Calculated properties

FePt4Ni4 in I4/mmm, (110) face, 11.1 Å film; MACE-MPA-0 (machine-learned potential); specific surface energy: 1.78 J/m2
MgHg2SeTe2 in Cm, (010) face, 4.5 Å film; MS0 (remark: doubtful: it includes the strain energy of another functional's geometry); specific surface energy: 0.17 J/m2
Hf2Ni2Au in P4/mbm, (100) surface, 3.5 Å film; DFT-PBEsol; specific surface energy: 2.18 J/m2
La2PdAl2 in C2/m, (110) surface, 8.4 Å film; hybrid DFT (HSE06) (remark: doubtful: it includes the strain energy of another functional's geometry); specific surface energy: 1.06 J/m2
Hf5C4N in C2/m, (100) face, 9.4 Å film; PET-MAD-S 1.6 (machine-learned potential); specific surface energy: 4.30 J/m2
BaCoTe2O8 in C2/m, (100) face, 8.4 Å film; HISS (remark: doubtful: it includes the strain energy of another functional's geometry); specific surface energy: 0.95 J/m2
MgAg2GeO4 in I-4, (100) face, 12.5 Å film; MACE-MPA-0 (machine-learned potential); specific surface energy: 0.82 J/m2
CaY4Rh5 in P4/mmm, (101) face, 10.0 Å film; LDA (VWN) (remark: doubtful: it includes the strain energy of another functional's geometry); specific surface energy: 1.88 J/m2